Simulation summary

amorphous InGaZnO4, In atom (with a share of the trapped electrons; neighbours O at 2.08, 2.13 and 2.15 Å; nearest metal Ga at 2.66 Å; 4.68 Å from the defect) at interstitial H (charge -1; as a hydroxyl; nearest metals Zn at 2.4 Å, Zn at 2.4 Å, Zn at 2.5 Å, In at 2.7 Å and Ga at 2.8 Å) / LAK on r2SCAN geometries (remark: such values missed their lab check, which had only other elements; a learned potential made the glass; metals trap two of the electrons, and in HSE06 such forms are almost never as stable as charge +1; includes a lasting rearrangement of the glass; the sign means little, as η is near 1) / ¹¹⁵In nuclear quadrupole coupling constant (C_Q) -335 MHz / electric field gradient asymmetry parameter 0.98